At the PBEsol level, a neutral Ar interstitial in Sc8SnSb5 (I-4) (28-atom cell) shows a density of states within about 0.4 eV of the Fermi level of 0.828 states/eV per atom.

At the HSEsol level, SrAg5 (F-43m) shows a density of states within about 0.4 eV of the Fermi level of 0.351 states/eV per atom.

According to PBEsol, a bismuth dopant on a tellurium site (BiTe) in a sheet of TeSe₂ (1 in 12) has an electron affinity of 4.78 eV.

At the PET-OMat-S (machine-learned potential) level, a tantalum dopant on a lead site (TaPb) in PbO₂ (Pnma) (1 in 8) shows a substitution energy of -7.28 eV.

According to r2SCAN, an indium dopant on an iridium site (InIr) in Al₃Ir (P6₃/mmc) (25% In) has a density of states within about 0.4 eV of the Fermi level of 0.199 states/eV per atom.

At the PBEsol level, an iron dopant on a nickel site (FeNi) (site 2 of 7) in Ni₇PdGe₄ (Pm) (1 in 14) shows a density of states within about 0.4 eV of the Fermi level of 0.509 states/eV per atom.

According to PBEsol, a neutral strontium vacancy defect (VSr) (site 2 of 2) in AgAu₃Sr₂ (Cm) (24-atom cell, from the pure elements) has a formation energy of 3.10 eV.

According to HSE06, a (101̄0) slab of Ag₃Pd₂Mg₄ (P3̄m1) (3.9 Å film) (remark: doubtful: it includes the strain energy of another functional's geometry) has a surface energy of 1.05 J/m².

According to HSE06, a platinum dopant on a palladium site (PtPd) (next to 10 Cu and 2 Pd) in Cu₇Pd₅ (C2/m) (20% Pt) has a density of states within about 0.4 eV of the Fermi level of 0.256 states/eV per atom.

At the r2SCAN level, Cu₄YLa₃S₄Te₄ (P1) shows a volume of 23.3 Å³ per atom.

According to LDA, Ag4Cu (P4/mmm) (remark: doubtful: it includes the strain energy of another functional's geometry) has a formation energy of 0.07 eV per atom.

At the HSE06 level, a (110) slab of AgPdSc₂ (P4/mmm) (9.4 Å film) (remark: doubtful: it includes the strain energy of another functional's geometry) shows a surface energy of 1.24 J/m².